zinc-blende SiGe, arsenic–vacancy defect pair (As_{Si}–Vac_{Si}), an ordered alloy; r²SCAN (remark: As_Si–v_Si(0) can rearrange into a lower defect; As_Si–v_Si(-1) can rearrange into a lower defect); (0/-1) CTL above the VBM 0.30 eV
tetragonal LaZnPO [No. 129], zinc vacancy defect (Vac_{Zn}); HSE (remark: further charges may be stable); (+2/0) CTL above the VBM 0.10 eV; (+2/0) CTL below the CBM 1.33 eV; (0/-2) CTL above the VBM 0.30 eV; (0/-2) CTL below the CBM 1.13 eV
Ti₀.₇₄₄Zr₀.₂₅₆S₂ [No. 164], statistically disordered mixed crystal; r2SCAN+rVV10; average volume per atom 20 Å³ per atom
wurtzite-stannite Ag₂ZnSiS₄, silicon vacancy defect (Vac_{Si}); HSE; (+2/+1) CTL above the VBM 0.63 eV; (+2/+1) CTL below the CBM 1.91 eV; (-1/-2) CTL above the VBM 1.29 eV; (-1/-2) CTL below the CBM 1.25 eV
tetragonal Mg₃ZnO₄ [No. 123], fluorine atom occupying an oxygen lattice site (F_{O}), site 2g at 0 0 0.25, in the growth that favours it most; r2SCAN with HSE06 band edges; defect formation energy at the valence band maximum (q = +1) -1.80 eV; defect formation energy at the valence band maximum (q = 0) 2.69 eV
hexagonal La₃CoWO₆S₃ [No. 176], lanthanum vacancy defect (Vac_{La}); r2SCAN with HSE06 band edges (remark: further charges may be stable); number of singly occupied orbitals in the +1 charge state 0.00; number of singly occupied orbitals in the -2 charge state 1; number of singly occupied orbitals in the -3 charge state 0.00
monoclinic C₁₄H₁₀AgN₅O₃S₂ [No. 13], (001) surface plane, outermost layer H, subsurface N, from the bulk band edges; r2SCAN+rVV10; VBM depth below vacuum 5.9 eV
double perovskite Ca₂AlTaO₆, (101̄) surface plane, outermost layer 2 O, subsurface O, from the bulk band edges; r²SCAN; electron affinity (EA) 2.1 eV
double perovskite Ba₂MnReO₆; r2SCAN+U; D(E_F) with spin-orbit interaction 0.30 per eV per atom
4H-barium ruthenate, (0001) surface plane, outermost layer Ru, subsurface BaO₃; r²SCAN; WF 4.1 eV
orthorhombic InSbS₃ [No. 62], interstitial indium diffusion, ion charge: 3, path: the easiest; HSE06 on a learned potential's paths; E_mig 0.44 eV
orthorhombic magnesium heptaboride [No. 74], (010) surface plane, outermost layer 2 Mg, subsurface B, from the bulk band edges; r²SCAN; VBM depth below vacuum 4.2 eV
tetragonal C₁₂H₁₆AgBF₄N₄O₂ [No. 81], (110) surface plane, outermost layer H (out of HF), subsurface N, C, CH and H₂N, from the bulk band edges; r2SCAN+rVV10; VBM depth below vacuum 6.7 eV
CaSi(BO3)2 [R-3], Ca vacancy; r2SCAN with HSE06 band edges; luminescence band width at 300 K for capture of an electron by the defect with charge -1 0.95 eV
marcasite-type osmium ditelluride, oxygen atom occupying a tellurium lattice site (O_{Te}), in the growth that favours it most; r2SCAN with HSE06 band edges (remark: further charges may be stable); defect formation energy at the valence band maximum (q = -4) 8.14 eV
SmCuO2 [R-3m], (11-20) surface, ending in SmCuO2 over SmCuO2, from the bulk band edges; HSE (remark: 4f levels left out); VBM depth below vacuum 4.8 eV
ZnAl₁.₅Ga₀.₅O₄ [No. 227], statistically disordered mixed crystal; HSE; theoretical fundamental gap including spin–orbit effects 5.56 eV; theoretical bowing parameter b of the energy gap 0.48 eV
tetragonal Zr₂Pt₂GaSb [No. 122], tellurium atom occupying an antimony lattice site (Te_{Sb}), in the growth that favours it most; r2SCAN with HSE06 band edges; defect formation energy at the valence band maximum (q = +1) -0.37 eV; defect formation energy at the valence band maximum (q = 0) 1.00 eV
2H-tungsten disulphide, interstitial carbon (Cᵢ); r2SCAN+rVV10 with HSE06 band edges; luminescence band width at 300 K for capture of an electron by the defect with charge 0 0.39 eV
SrRh2O6 [P-31m], (0001) surface, ending in half a plane of Sr over 3 O; r²SCAN; azimuthally averaged tensile surface stress -0.9 N/m
zircon-type ZrSiO₄, interstitial phosphorus diffusion, 1- charge state; HSE; E_mig along [0 0 1] 0.90 eV
Ba2CaCu2HgO6 [P4/mmm], (103) surface, ending in half a plane of CaHg over CuO, from the bulk band edges; HSE; VBM depth below vacuum 3.8 eV
monoclinic Cu₃AsSeS₃ [No. 8], (110) surface plane, outermost layer Cu, subsurface S and Cu; r²SCAN; WF 4.4 eV
Gd₀.₇₅Ho₀.₂₅TaO₄ [No. 13], statistically disordered mixed crystal; r²SCAN; average volume per atom 12 Å³ per atom
monoclinic NaBr·2H₂O [No. 14], gadolinium atom occupying a sodium lattice site (Gd_{Na}); r2SCAN+rVV10 with HSE06 band edges (remark: further charges may be stable); number of unpaired non-4f electrons (q = +2) 0.00; number of unpaired non-4f electrons (q = +1) 1; number of unpaired non-4f electrons (q = 0) 0.00
h-BN [P63/mmc], B on N's site next to Mg on B's site; PBE0 (remark: B_N–Mg_B(-3) has rearranged away from the named sites; B_N–Mg_B(-3) may not be converged); E_b for B_{N}⁻² + Mg_{B}⁻¹ → (B_{N}–Mg_{B})⁻³ (isolated defects minus complex) 0.10 eV
zincospiroffite (Zn₂Te₃O₈), interstitial tellurium (Teᵢ), in the growth that favours it most; r2SCAN with HSE06 band edges (remark: further charges may be stable); defect formation energy E^f for a mid-gap Fermi level 3.42 eV
Cu₂CdSi₀.₈₇₅Ge₀.₁₂₅S₄ [No. 31], statistically disordered mixed crystal; HSE; theoretical fundamental gap including spin–orbit effects 2.22 eV; theoretical bowing parameter b of the energy gap 0.23 eV
CaMo₀.₅Se₀.₅O₄ [No. 88], statistically disordered mixed crystal; r²SCAN; mean first-shell distance R for Mo–O pairs 1.77 Å; mean first-shell distance R for Se–O pairs 1.65 Å
orthorhombic Hf₂N₂S [No. 71], carbon atom occupying a nitrogen lattice site (C_{N}); r2SCAN with HSE06 band edges; (+3/-1) CTL above the VBM 0.68 eV; (+3/-1) CTL below the CBM 2.52 eV
monoclinic CaGe₄O₉ [No. 5], (001) surface plane, outermost layer O, subsurface GeO₂ and Ge and, on the other side, outermost layer O, subsurface Ge; r²SCAN; mean surface energy γ 1.36 J/m^2; E − E_VBM of occupied surface states 1.03 eV; surface LUMO depth below the bulk conduction band minimum 0.81 eV; mean tensile surface stress averaged over in-plane directions 1.8 N/m
orthorhombic TlTaS₃ [No. 62], lead atom occupying a thallium lattice site (Pb_{Tl}), in the growth that favours it most; r2SCAN with HSE06 band edges; defect formation energy at the valence band maximum (q = +1) -0.75 eV; defect formation energy at the valence band maximum (q = 0) 0.34 eV; defect formation energy at the valence band maximum (q = -1) 1.97 eV